Formula	Case	Method	Remark	Result
freestanding HfO2 membrane with (111) faces and 5 cation layers, derived from the monoclinic P21/c polymorph	H2O coverage of 3 per 49 Å² on each side	one-shot HSE06 on r2SCAN+rVV10 orbitals and geometries	this method missed its lab check; sensitive to the arrangement of H; the k-mesh can miss a band edge	ionisation energy (from the bulk band edge, mean of both faces) 7.41 eV
isolated slab with 8 metal-atom layers built from bulk ferroelectric Pca21 ZrO2 in the (001) orientation	[001] polar axis, fluorine replacing oxygen 2 for 1, 2 O replaced per 27 Å² on each face, face polarity from the unrelaxed cut	r2SCAN+rVV10	not checked against measurements; the film left that phase as it relaxed, and what it became depends on the search; the k-mesh can miss a band edge	ionisation energy (polarization's positive face) 7.90 eV; ionisation energy (polarization's negative face) 7.89 eV; electron affinity (polarization's positive face) 3.47 eV; electron affinity (polarization's negative face) 3.47 eV; computed band gap (counting any surface states) 4.42 eV
a free-standing (110) film of 8 cation layers cut from monoclinic (P21/c) Hf0.5Zr0.5O2	Hf and Zr in alternate planes, at +3% biaxial strain, bare	one-shot HSE06 on r2SCAN+rVV10 orbitals and geometries	this method missed its lab check; the k-mesh can miss a band edge	ionisation energy (from the bulk band edge, mean of both faces) 6.83 eV